Task: estimate the DFT-PBE result for Ba₂AlSb [#38].
Answer: average DOS within approximately ±0.2 eV of the Fermi level 0.591 states/eV per atom and average Fermi velocity 2.654 10⁵ m/s

Task: estimate the PET-OMAD-S (machine-learned potential) result for the (112̄0) surface of Nb₃VC₂ [#156] (7.7 Å thick).
Answer: surface energy 3.05 J/m²

Q: What does rev-vdW-DF2 give for a Sb-for-Te substitution (site 3 of 4) in MoSeTe [#6] (25% Sb substitution)?
A: The average DOS within approximately ±0.4 eV of the Fermi level is 0.457 states/eV per atom.

Q: What does DFT-PBEsol give for a (010) surface slab of TiRuO₄ (~13 Å thick ({110} of the parent tetragonal lattice), outermost O replaced by S)?
A: The net magnetic moment μ is 0.09 Bohr magnetons per atom.

Q: What does PBE+D3(BJ) give for a Si-for-P substitution (next to 4 Al) in InGaAl₂P₄ [#156] (25% Si substitution) (remark: doubtful)?
A: The total spin magnetic moment of the cell is 0.306 μ_B and the maximum site-projected spin moment is 0.096 μ_B.

Q: What does DFT-PBEsol give for LaY₃O₆ [#156]?
A: The formation energy per atom is -3.55 eV/atom.

Q: What does DFT-PBEsol give for the (100) surface of CoAl₆ [#139] (5.6 Å thick)?
A: The average DOS within approximately ±0.2 eV of the Fermi level is 0.498 states/eV per atom.

Task: estimate the PBE0@PBE result for a (101̄0) surface slab of gallium(III) nitride (~8 Å thick, outermost Ga replaced by In).
Answer: calculated direct band gap 1.932 eV

Task: estimate the HSE06@PBE result for a 2D form of BiSbTe₃ [#160] (2 layers thick).
Answer: calculated bandgap energy 0.69 eV

Q: What does DFT-PBE give for a Ga-for-Li substitution in Heusler LiAg₂In (substituted fraction x = 1/8) (remark: doubtful: it includes the strain energy of another functional's geometry)?
A: The energy of substitution is 1.01 eV.

Q: What does DFT-PBE give for the (010) surface of TaNbO₅ [#11] (9.6 Å thick)?
A: The electron affinity χ is 4.10 eV.

Task: estimate the MACE-MPA-0 (machine-learned potential) result for the (110) surface of PtNiGa₂ [#123] (8.5 Å thick).
Answer: surface energy 0.59 J/m²

Task: estimate the DFT-PBEsol result for the (110) surface of rock-salt tin monoselenide [#225] (6.3 Å thick).
Answer: vacuum work function 4.13 eV
Experimentally, SnSe (Pnma) has a work function of 3.9 eV.

Q: What does DFT-HSE06 give for Mg₃Zn₂CdTe₆ [#157] (remark: doubtful: it includes the strain energy of another functional's geometry)?
A: The mixing enthalpy with respect to P3m1 MgZnTe₂ and P3m1 MgCdTe₂ is -2.828 meV per atom.

Task: estimate the DFT (LDA) result for a 2D form of PbSn₃O₄ [#38] (2 layers thick) (remark: doubtful).
Answer: electron affinity χ 3.17 eV

Task: estimate the vdW-DF-C09 result for the neutral P vacancy in Al₄SbPAs₂ [#6] (32-atom simulation cell, with respect to the elemental phases) (remark: doubtful: it includes the strain energy of another functional's geometry).
Answer: E_f 4.07 eV

Q: What does PBE+D3(BJ) give for In₃GaSe₃S [#156]?
A: The unit-cell edge length a is 3.923 angstrom and the cell length c is 16.56 angstrom.

Task: estimate the MACE-MPA-0 (machine-learned potential) result for Ti₃Nb₂Ru₅ [#10].
Answer: formation energy per atom -0.54 eV/atom

Q: What does DFT-PBEsol give for the (11-20) surface of WMo3N4 [P-6m2] (7.1 Å film)?
A: The vacuum work function is 4.40 eV.

Task: estimate the DFT (LDA) result for MgNiO₂ [#123] (remark: doubtful).
Answer: volume 8.7 Å3/atom

Task: estimate the DFT-r2SCAN result for Hg₃Al₂S₆ [#146].
Answer: calculated largest gap near E_F 1.501 eV and calculated electronic gap between occupied and empty levels 1.501 eV

Task: estimate the DFT-r2SCAN result for the (010) surface of cadmium antimonide [#61] (4.1 Å thick).
Answer: surface energy 0.33 J/m²

Task: estimate the PBEsol+D3(BJ) result for the neutral Bi vacancy in potassium hexafluorobismuthate [#206] (supercell of 32 atoms).
Answer: total spin magnetic moment of the cell 5 μ_B and maximum site-projected spin moment 0.815 μ_B

Task: estimate the r2SCAN+rVV10 result for TaMoN₂ [#156].
Answer: average DOS within approximately ±0.4 eV of the Fermi level 0.298 states/eV per atom